DFT results

| Crystal | Space group | Case | Method | Remark | Result |
|---|---|---|---|---|---|
| TiMnO$_{4}$ (titanium manganese oxide) | P2/c, No. 13 | (001) surface, 7.3 Å thin film | HSE06 | not the ground state | IP 7.86 eV |
| V$_{6}$Zn$_{2}$N (vanadium zinc nitride) | P4/mmm, No. 123 | - | PBEsol | - | mean density of states in a window of roughly ±0.4 eV centred on E$_{F}$ 0.875 states/eV per atom |
| indium(I) selenide | P6$_{3}$/mmc, No. 194 | Pb atom occupying an In lattice site, site fraction 1/16 | HSE06 | - | mean density of states in a window of roughly ±0.4 eV centred on E$_{F}$ 0.325 states/eV per atom |
| TiTaMo$_{2}$ intermetallic | Cmcm, No. 63 | (001) surface, 4.5 Å thin film | SevenNet-0 (machine-learned potential) | - | surface formation energy 2.22 J m⁻² |
| Hf$_{2}$TiSe$_{6}$ (hafnium titanium selenide) | P-31m, No. 162 | 2D slab, 1L | optB86b-vdW | - | IP 5.48 eV |
| Y2Au | Pnma | - | r²SCAN+D3(BJ) | - | mean density of states in a window of roughly ±0.4 eV centred on E$_{F}$ 0.789 states/eV per atom |
| ordered Rb$_{0.5}$K$_{1.5}$CuAs | Pm | neutral $\mathrm{H_{i}}$, 32-atom supercell | HSE06 | - | calculated largest gap near E$_{F}$ 0.792 eV; calculated electronic gap between occupied and empty levels 0.000 eV |
| Ta$_{3}$WCo$_{8}$ intermetallic | P3m1, No. 156 | Ti atom occupying a Ta lattice site (next to 12 Co, 1 Ta and 3 W), site fraction 1/9 | MACE-MPA-0 (machine-learned potential) | - | substitutional energy -0.17 eV |